When Sr(N<sub>3</sub>)Cl (space group P2<sub>1</sub>/m) is calculated with r2SCAN shifted to the HSE06 gap, the index of refraction for b-polarized light (589 nm) is 1.66, the refractive index at 589 nm approximately along c* is 1.67 and the refractive index n at 6° from [100] (λ = 589 nm) is 2.29.

When Ba<sub>3</sub>CaRu<sub>2</sub>O<sub>9</sub> (space group P6<sub>3</sub>/mmc) is calculated with r2SCAN shifted to the HSE06 gap, the ordinary index n<sub>o</sub> at 589 nm (E ⊥ c) is 2.32 and the n<sub>c</sub>(589 nm) is 2.57.